amorphous HfO2 with 6.7 F per nm², bis(ethylcyclopentadienyl)ruthenium adsorbed, 1.19 nm² cell
functional: r²SCAN+rVV10
remark: crowded by its periodic images; one patch of a glass that a learned potential made; the slab has a lower form
supercell dipole moment change due to adsorption, positive when the positive end points to the vacuum: 0.46 e Å
ZPE correction to the adsorption energy: 0.03 eV

bare TiN(100), reaction RuCpEt(CO)2 → Ru(C5H5)Et(CO)* + CO* (RuCpEt(CO)2 = dicarbonyl(cyclopentadienyl)(ethyl)ruthenium) at a full inhibitor layer of acetic acid (bound by AcOH → C2H3O2* + ½ H2; 5.6 per nm²), less one molecule per cell,, 1.78 nm² cell
functional: r²SCAN+rVV10
remark: not checked against measurements
ETS − E(separated reactants): 0.66 eV
activation barrier relative to the adsorbed state: 1.90 eV
transition-state destabilization by the inhibitor (positive if raised), inhibited minus uninhibited surface at their respective best sites: 1.28 eV
final-state energy with products adsorbed, relative to reactants at infinite separation: 0.55 eV

methylated amorphous SiO₂ with 2.8 Si-CH₃/nm² and 1.4 OH/nm² (model of SiOCH), reaction O-H* + Si(OH)(OtBu)3 → O-Si(OH)(OtBu)2* + tBuOH (Si(OH)(OtBu)3 = tris(tert-butoxy)(hydroxy)silane) at a full inhibitor layer of (dimethylamino)trimethylsilane (bound by SiMe3(NMe2) + H* → SiC3H9* + C2H7N; 0.7 per nm²), lateral cell area 1.45 nm², under 10 Pa of gas
functional: transition-state theory on r²SCAN+rVV10
remark: not checked against measurements; one patch of a glass that a learned potential made; the slab may have a lower form; with estimated vibrations
log10 of the frequency factor for reaction of the adsorbed molecule in s⁻¹ at 250 °C: 11.5
decadic logarithm of the rate coefficient in s⁻¹ for reaction out of the adsorbed state at 250 °C: -7.7